Simulation summary

Within r2SCAN-D4/SMD//B3LYP-D4, neutral Si–Ge bond hydrolysis in SiH(GeH3)2–GeH3 (SiGe cluster model) in water (3 further explicit waters, in pure water, associative path) (remark: this method missed its lab check) is found to have a G(reactant complex) − G(separated reactants) at 25 °C of 20.9 kJ/mol, a G(first intermediate, adduct) − G(separated reactants) at 25 °C of 105.5 kJ/mol, a relative Gibbs energy ΔG of INT2 (bond cleaved, incoming group bound to the central atom, 25 °C, separated reactants as zero) of 97.3 kJ/mol, a Gibbs free energy change at 25 °C from the separated reactants to the third transition state (2 H transfers) of 92.0 kJ/mol and a free energy of the product complex with respect to the isolated reactants at 25 °C of -19.4 kJ/mol.

Within DFT-PBEsol, a periodic (111) heterostructure of alternating SrTiO3 and CaTiO3 perovskite layers (2 and 2 cation planes in turn, stress-free, space group P1, pseudocubic axes a ≤ b ≤ c) (remark: not checked against measurements) is found to have a cell parameter a of 3.841 Å, a b lattice parameter of 3.854 Å, a lattice parameter c of 3.855 Å, a formula-unit volume of 57.07 Å^3, a mean interoctahedral B–X–B bond angle of 160.8 deg and a max(abs(α − 90°), abs(β − 90°), abs(γ − 90°)) of 0.2 deg.

Within ωB97M-V//r2SCAN+rVV10, NEt3 adsorbed on hydroxylated anatase TiO2(001), with 4.7 terminal OH per nm² (coverage 0.78 per nm², intact) (remark: not checked against measurements; the real surface's reconstruction is left out; at best metastable, as a reacted form is lower in r2SCAN+rVV10) is found to have an adsorption energy (negative if bound) of -1.05 eV.

tetragonal Rh3P2 (rhodium phosphide) (space group P-4m2, tetragonal) was studied in rev-vdW-DF2 (remark: not checked against measurements; has imaginary modes), where its formation energy (from solid Rh and black phosphorus) equals -0.66 eV per atom.

Within PBE0-D3(BJ)//ωB97X-D3(BJ), the gas-phase dissociative ionization e⁻ + FeCl(CO)3 → FeCl(CO)2 + CO⁺ + 2 e⁻ (remark: not checked against measurements; a ground state's spin is unsure) is found to have a thermodynamic energy threshold E_thr at 0 K of 14.71 eV.

Within r2SCAN on r2SCAN+rVV10 geometries, a freestanding (001)-oriented Hf0.5Zr0.5O2 thin film 6 cation layers thick, cut from the ferroelectric orthorhombic Pca2_1 phase (polar axis c, Hf and Zr in alternate planes, with 1 × (O added as a peroxide) on each face per 26 Å² cell, faces named by its polarization as cut) (remark: not checked against measurements; the film left that phase as it relaxed, and what it became depends on the search; rough, as the bare film leaves this phase) is found to have an energy of the peroxide-bearing film minus that of the bare film and the O2 consumed, per added O of -0.060 eV.

the reaction CHC(O)CHC(C)O* + O* → CC(O)CHC(C)O* + OH* on the Mo(111) surface was studied in rev-vdW-DF2, where its length of the breaking C-H bond in the transition state equals 1.53 Å, its transition-state H–O distance for the bond being formed equals 1.23 Å, its modulus of the imaginary harmonic frequency of the transition structure on a rigid slab equals 1463 1/cm, its q_ads(TS), net Bader charge equals -3.73 e and its zero-point energy correction to the forward activation energy equals -0.13 eV.

Ru(C2H4)Cp(CO)2 adsorbed on Ru(0001) was studied in rev-vdW-DF2, where its minimum Ru(ads)-Ru(surf) bond distance equals 2.57 Å, its minimum adsorbate–surface C–Ru distance equals 2.04 Å, its longest Ru-C bond length in the adsorbate equals 2.41 Å, its longest C-C bond length in the adsorbate equals 1.49 Å, its d_Ru–H of the adsorbed species equals 1.92 Å and its d_C–H of the adsorbed species equals 1.16 Å.

polar orthorhombic (Pca21) Hf0.5Zr0.5O2 with Se on 3.12% of the anion sites (stress-free, one quasi-random Hf16Zr16O62Se2 cell) was studied in DFT-HSE06 (remark: not checked against measurements), where its theoretical band-gap energy (counting any defect levels) equals 3.33 eV.

The N_i-N_i complex in baddeleyite-type HfO2 (charge +1, spin 1/2, about C1 symmetry, nucleus: Hf with 7 O at 2.04 to 2.52 Å and 2 N at 2.12 to 2.64 Å, 2.12 Å from the atom with the most spin) was studied in DFT-HSE06 (remark: this charge is never the stable one; the isotropic part lacks core polarization), where its ¹⁷⁷Hf A-tensor eigenvalue of smallest magnitude equals 36.8 MHz, its intermediate-magnitude principal value of the ¹⁷⁷Hf hyperfine tensor equals 37.5 MHz and its ¹⁷⁷Hf A-tensor eigenvalue of largest magnitude equals 47.8 MHz.

Within scalar-relativistic LDA, an isolated Ne⁰–Zr⁰ atom pair (lowest electronic state found, relative to the separate atoms) (remark: not checked against measurements) is found to have a two-body interaction energy at 1.1 Å separation of 42.36 eV, a two-body interaction energy at 1.2 Å separation of 27.78 eV, a two-body interaction energy at 1.3 Å separation of 18.00 eV, a two-body interaction energy at 1.4 Å separation of 11.52 eV, a two-body interaction energy at 1.5 Å separation of 7.302 eV and a two-body interaction energy at 1.6 Å separation of 4.621 eV.

Within r2SCAN with HSE06 band edges, a K_i center in monoclinic WO3 (tungsten oxide) (space group P2_1/c, monoclinic) (with the pure elements as reservoirs) (remark: a lower state may be missing; not checked against measurements) is found to have a formation energy (EF = Eg/2) of -3.23 eV and a q minimizing the formation energy E_f(q) at EF = Eg/2 above the VBM of 1 e.